KLiRhF₆ (space group P312, trigonal), neutral H interstitial, periodic cell with 27 atoms
functional: r²SCAN
largest atomic shift in the host crystal: 0.718 angstrom

Pb4CdS3Se2 (space group I4mm)
functional: TASK
directionally averaged hole effective mass (harmonic mean): 0.289 mₑ

MgPb4S2Se3 (space group R3m)
functional: HSE
ΔEf: -0.73 eV atom⁻¹

Co2AgAl4 (space group R-3m), (11-20) surface, 7.0 Å film
functional: MS0
remark: doubtful: it includes the strain energy of another functional's geometry
specific surface energy: 1.39 J/m²

MgV₂O₆ (space group C2/m, monoclinic), As incorporated on the O sublattice (2-fold site), 1 of 36 replaced
functional: HISS
net magnetic moment of the simulation cell (spin only): 1 μB
maximum spin magnetic moment on a single atom: 0.611 μB

Mg4MnSTe4 (space group I-4), (100) surface, 4.9 Å film
functional: r²SCAN
net magnetic moment μ: 0.50 μB/atom

La₂PtSi₂ (space group C2/m, monoclinic), neutral Si vacancy (9-fold site), periodic cell with 30 atoms
functional: BEEF-vdW
DOS within ~0.4 eV of EF: 0.743 states/eV per atom

ordered Sn₀.₅Ge₀.₅Se₂ (space group P2₁/m, monoclinic), nanosheet, 2-layer stack
functional: HSE03
remark: doubtful: this k-mesh is coarse for a metal
IP: 6.19 eV

La3SO3 (space group R-3)
functional: rev-vdW-DF2
calculated largest Eg near the Fermi energy: 2.513 eV
calculated HOMO-LUMO gap: 0.234 eV

ScHf₃N₂ (space group P3̄m1, trigonal)
functional: vdW-DF2
DOS within ~0.4 eV of EF: 0.738 states/eV per atom

SrY₂S₃ (112̄0) (space group P3̄m1, trigonal), 5.9 Å thick
functional: HSE
remark: doubtful: it includes the strain energy of another functional's geometry
specific surface energy: 1.01 J/m²

TiAl2 (space group Pmmn), (010) surface, 5.6 Å film
functional: LDA
remark: doubtful: it includes the strain energy of another functional's geometry
specific surface energy: 1.75 J/m²

BaMg₂Ag₄Zn (space group R3̄m, rhombohedral)
functional: PET-OMAD-S (machine-learned potential)
ΔEf: -0.14 eV atom⁻¹

Cd₂Zn₅Te₇ (space group R3m, rhombohedral), Hg incorporated on the Cd sublattice (site 1 of 2), 1 of 6 replaced
functional: GGA-PBEsol
calculated largest Eg near the Fermi energy: 0.741 eV
calculated HOMO-LUMO gap: 0.741 eV

YNi₂Cu₄ (101) (space group I4/mmm, tetragonal), 7.6 Å thick
functional: HSE12s+SOC
calculated band gap Eg: 0.00 eV

Ca₂PbSnO₆ (010) (space group P2₁/c, monoclinic), 5.8 Å thick
functional: GGA-PBEsol
electron affinity (EA): 4.52 eV